Calculated properties

At the r²SCAN level, the RuCo(11-20) surface in R-3m, No. 166 (9.0 Å thick film) (remark: doubtful: it includes the strain energy of another functional's geometry) shows a surface energy of 2.50 J/m2.
According to PW91, the PtZrGe2(1 0 0) surface in Pmn2_1, No. 31 (8.2 Å thick film) (remark: doubtful: it includes the strain energy of another functional's geometry) has a surface energy of 1.21 J/m2.
According to GGA-PBE, the SnCuAg2(1 0 0) surface in P2_1/m, No. 11 (14.6 Å thick film) (remark: doubtful: it includes the strain energy of another functional's geometry) has a surface energy of 0.71 J/m2.
According to GGA-PBEsol, the ordered AlAs0.4Sb0.6(1 0 0) surface in I-4m2, No. 119 (8.5 Å thick film) has a surface energy of 0.66 J/m2.
At the LDA level, the FeB-type TiSi(0 0 1) surface in Pnma, No. 62 (5.0 Å thick film) (remark: doubtful: it includes the strain energy of another functional's geometry) shows a surface energy of 2.75 J/m2.
In experiments on Ni (Fm-3m), the mean surface energy is 1.86 J/m² (in ultra high vacuum or helium). At the r²SCAN level, the (0001) surface of hcp Ni in P63/mmc (12.1 Å film) (remark: doubtful: it includes the strain energy of another functional's geometry) shows a surface energy of 1.99 J/m2.
At the GGA-PBEsol level, the hexagonal RuZrP(10-10) surface (16.7 Å thick film) shows a surface energy of 2.59 J/m2.
At the MEAM (force field) level, the MoSi2-type Al2Fe(1 0 0) surface in I4/mmm, No. 139 (7.4 Å thick film) shows a surface energy of 1.52 J/m2.
According to EAM (force field), the MoTi(0 1 0) surface in Cmmm, No. 65 (4.6 Å thick film) has a surface energy of 1.76 J/m2.
At the PET-OMat-S (machine-learned potential) level, the ordered Zr0.5Ti0.5Si(1 0 0) surface in Pmn2_1, No. 31 (7.4 Å thick film) shows a surface energy of 1.81 J/m2.
According to LAK, the Zn5S3SeTe(1 0 0) surface in Imm2, No. 44 (3.9 Å thick film) (remark: doubtful: it includes the strain energy of another functional's geometry) has a surface energy of 0.34 J/m2.
At the PET-OMAD-S (machine-learned potential) level, the AlIn2NSb2(1 0 0) surface in I-4m2, No. 119 (8.2 Å thick film) shows a surface energy of 0.43 J/m2.
At the Stillinger-Weber (force field) level, the ordered CdS0.2Se0.8(11-20) surface in R3m, No. 160 (8.7 Å thick film) shows a surface energy of 0.80 J/m2.
At the PET-OMat-S (machine-learned potential) level, the B1 ZnO(0 0 1) surface (6.4 Å thick film) shows a surface energy of 0.57 J/m2.
According to GGA-PBEsol, the (100) surface of orthorhombic ZnSiN2 in Pna21 (13.1 Å film) has a surface energy of 2.08 J/m2.
At the GGA-PBEsol level, the LiP5(1 0 0) surface in Pna2_1, No. 33 (15.8 Å thick film) (remark: doubtful: it includes the strain energy of another functional's geometry) shows a surface energy of 0.74 J/m2.
At the GGA-PBEsol level, the CuW(1 1 0) surface in Cmme, No. 67 (10.2 Å thick film) (remark: doubtful: it includes the strain energy of another functional's geometry) shows a surface energy of 2.62 J/m2.
At the PET-OMAD-S (machine-learned potential) level, the Fe2P-type Pt2Ge(10-10) surface (17.6 Å thick film) shows a surface energy of 1.52 J/m2.
At the LDA level, the Cd4LaNaP4(1 0 0) surface in P2/m, No. 10 (14.0 Å thick film) (remark: doubtful: it includes the strain energy of another functional's geometry) shows a surface energy of 0.64 J/m2.
At the SevenNet-l3i5 (machine-learned potential) level, the SnCu2Au(1 0 0) surface in Ama2, No. 40 (6.7 Å thick film) shows a surface energy of 0.72 J/m2.
At the GGA-PBE level, the AlScO3(11-20) surface in R3c, No. 161 (5.1 Å thick film) (remark: doubtful: it includes the strain energy of another functional's geometry) shows a surface energy of 1.45 J/m2.
At the LDA level, the W2Ti(0001) surface in P-3m1, No. 164 (13.7 Å thick film) (remark: doubtful: it includes the strain energy of another functional's geometry) shows a surface energy of 4.23 J/m2.
According to PET-MAD-S 1.6 (machine-learned potential), the MoTaN2(10-10) surface in P-3m1, No. 164 (7.5 Å thick film) has a surface energy of 2.13 J/m2.
According to r²SCAN, the Ga2InP3(1 0 0) surface in Imm2, No. 44 (7.9 Å thick film) (remark: doubtful: it includes the strain energy of another functional's geometry) has a surface energy of 0.80 J/m2.
At the PET-OMat-S (machine-learned potential) level, the PtCs2C2(11-20) surface in P-3m1, No. 164 (11.5 Å thick film) shows a surface energy of 0.22 J/m2.
According to r²SCAN, the Sn3SeTe2(11-20) surface in P-3m1, No. 164 (6.7 Å thick film) (remark: doubtful: it includes the strain energy of another functional's geometry) has a surface energy of 0.46 J/m2.
In experiments on the (110) surface of GaAs (F-43m), the surface energy is 0.86 J/m² (zinc-blende, (110) face). At the LDA level, the zincblende GaAs(1 1 0) surface in F-43m, No. 216 (16.3 Å thick film) shows a surface energy of 0.81 J/m2.
At the GGA-PBEsol level, the NbP(11-20) surface in P-6m2, No. 187 (8.2 Å thick film) shows a surface energy of 2.62 J/m2.
At the MACE-MPA-0 (machine-learned potential) level, the (100) surface of NiFe in C2/m (8.1 Å film) shows a surface energy of 2.16 J/m2.
At the PET-MAD-S 1.6 (machine-learned potential) level, the MoWGe2Si2(1 0 0) surface in C2/m, No. 12 (16.2 Å thick film) shows a surface energy of 1.64 J/m2.
At the revPBE level, the Ag2Pd(0 0 1) surface in Immm, No. 71 (4.3 Å thick film) (remark: doubtful: it includes the strain energy of another functional's geometry) shows a surface energy of 0.81 J/m2.
According to LDA, the ordered PtGe0.5Si0.5(0 1 0) surface in Pmc2_1, No. 26 (11.9 Å thick film) has a surface energy of 2.07 J/m2.